{"compound": "Ir4NbV3", "space_group": "I4/mmm", "method": "r²SCAN", "volume [Å³/atom]": 14.2}
{"compound": "InAl4Sb5", "space_group": "I-4m2", "system": "-2.4% biaxial strain in the (001) plane, other dimensions held", "method": "r²SCAN", "remark": "without LO-TO splitting", "highest zone-center phonon [cm-1]": 354}
{"compound": "MgLuCu3Ag", "space_group": "R3m", "method": "optB86b-vdW", "remark": "doubtful: it includes the strain energy of another functional's geometry", "formation energy [eV/atom]": -0.20}
{"compound": "Zr2PdCu3In2", "space_group": "P-4m2", "method": "SCAN+rVV10", "calculated band gap [eV]": 0.00}
{"compound": "FePtSi2", "space_group": "P4/mmm", "method": "HSE", "remark": "without LO-TO splitting", "highest zone-center phonon [cm-1]": 284}
{"compound": "NbGa3", "space_group": "I4/mmm", "system": "+0.8% uniaxial strain along [001]", "method": "GGA-PBEsol", "density of states within about 0.2 eV of the Fermi level [states/eV per atom]": 0.163, "mean Fermi velocity [10⁵ m/s]": 3.501, "Drude plasma energy (in the basal plane) [eV]": 2.238, "resistivity times mean free path, ρλ (mean over directions) [10⁻¹⁶ Ω m²]": 45.17, "resistivity times mean free path, ρλ (in the basal plane) [10⁻¹⁶ Ω m²]": 51.91, "resistivity times mean free path, ρλ (along c) [10⁻¹⁶ Ω m²]": 35.86}
{"compound": "Li3ClI2", "space_group": "Imm2", "method": "GGA-PBEsol", "bulk modulus [GPa]": 19}
{"compound": "CaZn2GeSi", "space_group": "I-4m2", "method": "r²SCAN+SOC", "volume [Å³/atom]": 18.6}